Simulation summary

Task: estimate the r²SCAN+rVV10 result for Sm4Ni10As7 (P-6).
Answer: ωp,min over all directions 1.13 eV, ħω_p (max) 2.47 eV, root mean square Fermi velocity 1.60 10⁵ m/s, resistivity–MFP product 30.0 10⁻¹⁶ Ω m², product of bulk resistivity and mean free path along the most favourable axis 15.6 10⁻¹⁶ Ω m² and (ρλ)_max (worst axis) 55.9 10⁻¹⁶ Ω m²

Q: What does HSE06 give for InS (indium monosulfide) (No. 12) (carriers: holes)?
A: The HSE06 hole effective mass along the lightest direction is 0.49 m_0, the mh* in the heaviest direction (HSE06) is 15.98 m_0, the assured HSE06 hole DOS effective mass is 1.91 m_0, the hole Fermi surface complexity factor (HSE06) is 2.3, the assured p-type complexity factor at the HSE06 level is 2.3 and the minimum vertical separation between the two highest valence bands near the VBM (HSE06) is 0.22 eV.

Q: What does r2SCAN give for Cs4BaSr3Sb3AsO12 (No. 143)?
A: The B0 is 34 GPa.

Q: What does r2SCAN give for the TaCu3Po4 (100) surface (No. 215) (remark: may be polar)?
A: The surface formation energy is 0.5 J m⁻².

Task: estimate the r²SCAN+rVV10 result for KSbSeS (No. 9).
Answer: magnetic moment 0.0 Bohr magnetons per atom

Q: What does HSE06 give for Bi2Ge4Se7 (No. 166)?
A: The theoretical VBM–CBM gap is 0.4 eV.

Q: What does HSE06 give for Cu3Ge2Si3P6 (No. 217)?
A: The theoretical direct band gap is 1.00 eV.

Q: What does r2SCAN give for Mn3FeNi6 (No. 6)?
A: The B0 is 175 GPa.